With GGA-PBEsol, we obtain for LaZn2 (Imma) an electronic DOS in a window of about ±0.2 eV centered on the Fermi energy of 0.803 states/eV per atom. Calculations on PdNiGeSi (P21/m) with r2SCAN+rVV10 yield an electronic DOS in a window of about ±0.2 eV centered on the Fermi energy of 0.333 states/eV per atom. With rev-vdW-DF2, we obtain for a sheet of PbSnSe3 (P3m1) (3 layers) an electronic DOS in a window of about ±0.2 eV centered on the Fermi energy of 0.281 states/eV per atom. Calculations on a (001)-oriented Pt3Au surface (C2/c) (t_film = 4.6 Å) with PW91 yield an electronic DOS in a window of about ±0.2 eV centered on the Fermi energy of 1.421 states/eV per atom.